{"formula": "α-Al₂O₃", "case": "C_O-F_O associate, charge 0, spin 1/2, about C1 symmetry, nucleus: O with 4 Al at 1.88 to 1.98 Å, 2.66 Å from the atom with the most spin", "xc": "PBEsol on HSE06 geometries", "isotropic ¹⁷O HFCC [MHz]": -32.2, "anisotropic part b of the ¹⁷O hyperfine interaction (A∥ = a_iso + 2b) [MHz]": -7.11, "electric quadrupole interaction constant eQV_zz/h of O-17 [MHz]": 2.37, "Voronoi spin population of the atom [electrons]": 0.049}